Simulation summary

HSE06 gives a two-dimensional (2D) nanosheet of GeS₂Sb₂Te₂ (R3m) (1 layer) (remark: doubtful) an IP of 6.67 eV.